DFT results

crystal; space group; method; volume per atom [Å^3/atom]
Ca₅Ag₂Sn₅; C2/m; DFT-r2SCAN; 27.0
Cm₃PS₂; Immm; DFT-r2SCAN; 23.0
CoUI₆; P1̄; r2SCAN+U+rVV10; 39.8
La4MgGe2; Cc; DFT-r2SCAN; 30.3
Na₃UI₂Br₆; C2/m; r2SCAN+U; 35.6
SrZr₂N₃; Immm; DFT-r2SCAN; 15.1
ordered TlAgSe₁.₅S₀.₅; C2; r2SCAN+rVV10; 27.6
Tm₁₀S₁₉; P4₂/n; DFT-r2SCAN; 19.5